[PBEsol] intermetallic CaMg2Ag4 [I4/mmm]: formation energy from the elements = -0.25 eV/atom